First-principles data

Crystal; Case; Functional; Remark; Result
2H-MoSe2 (P63/mmc) with P on 2.08% of the Se sites (6.7×10²⁰ cm⁻³); bulk layered crystal, periodic array of neutral dopants, at the undoped r2SCAN+rVV10 lattice, no spin-orbit coupling; r2SCAN on r2SCAN+rVV10 geometries; the same calculation in HSE06 missed its lab check; "m*_opt along c (rigid-band model of the undoped host at the same hole density) 1.31 mₑ; rigid-band in-plane (⊥ c) optical effective mass of the undoped host at the same hole density 0.895 mₑ"
InGaZnO4 (R3m) doped with silicon to 7.7×10²⁰ atoms/cm³ (6.25% of the gallium sites); crystal with Ga and Zn in separate layers, periodic array of neutral dopants, at the undoped r2SCAN lattice, no spin-orbit coupling; TASK on r2SCAN geometries; the same calculation in HSE06 missed its lab check; "Drude effective mass in the c direction of the dopant-free host with the same number of electrons in rigid bands 0.414 mₑ; in-plane (⊥ c) electron optical mass for the rigid-band host at equal carrier concentration 0.396 mₑ"